Calculated properties

With AMSET without the carriers' screening of phonons (r2SCAN's bands fitted to HSE06's, with spin-orbit coupling), we obtain for Ag3Ge2Si3P6 (I-43m, No. 217) (temperature: 900, bands: hse06, carriers: electrons, doping: 19) an electron mobility at 900 K (AMSET) of 154 cm²/(V s), an AMSET-calculated n-type mobility at 900 K along the axis with the second-highest mobility of 154 cm²/(V s), a relative contribution of polar optical phonons to electron scattering in the pure crystal at 900 K of 96 %, a polar optical phonon scattering rate of electrons in the pure crystal at 900 K of 30.0 per ps, a μn from AMSET at 900 K and 10¹⁹ electrons/cm³ of 117 cm²/(V s) and an n-type electrical conductivity from AMSET at a carrier density of 10¹⁹ cm⁻³ and T = 900 K of 191 S/cm. With DD-RSH-CAM with spin-orbit coupling, we obtain for Zn2HfTiN4 (Pc, No. 7) a calculated excess of the smallest direct bandgap over the fundamental bandgap at the DD-RSH-CAM level of 0.09 eV. Calculations on the (10-10) surface of MoRuP2 (P63/mmc) with DFT-r2SCAN yield a work function Φ of 4.93 eV. With r2SCAN0, we obtain for CaLu2O4 (Fd-3m, No. 227) a static dielectric constant ε0 of 11.5. With Boltzmann equation in PET-MAD, on a structure that the potential relaxed and DFT didn't, we obtain for Ba4ZrBi4 (P21/c, No. 14) (temperature: 300) a mean phonon thermal conductivity κph at 300 K from the Peierls-Boltzmann equation with a learned interatomic potential of 0.32 W/m-K, a lattice thermal conductivity along the most conductive direction at 300 K from the Boltzmann transport equation with a machine-learned potential of 0.36 W/m-K, a MLIP-BTE phonon thermal conductivity at 300 K, minimised over all directions of 0.28 W/m-K, a κL,max/κL,min at 300 K (MLIP, BTE) of 1.28, a Tr(κL)/3 of the isotope-pure crystal at 300 K from the phonon Boltzmann equation with an ML interatomic potential of 0.32 W/m-K and a phonon ⟨Γ/ω⟩ at 300 K (MLIP, BTE) of 2.64 %. Calculations on Sr2EuMgSi2O8 (P2/c, No. 13) (temperature: 300) with Boltzmann equation in r2SCAN yield an average frequency-normalised phonon broadening at 300 K at the r2SCAN level of 3.8 % and a r2SCAN BTE coherent share of κ_lat at 300 K of 45.67 %. Calculations on Cu2AuTaTe4 (P-3m1, No. 164) with r2SCAN+rVV10 yield a crystal density of 8.94 g/cm^3, a formation energy with respect to competing phases of 241 meV atom⁻¹, an atomization energy per atom of 3.83 eV atom⁻¹ and a DOS(EF) of 0.44 per eV per atom. With isotropic Eliashberg theory in r2SCAN, we obtain for Li2Ta3S6 (P63/mcm, No. 193) a superconducting critical temperature Tc (isotropic Migdal–Eliashberg, r2SCAN) of 0.5 K.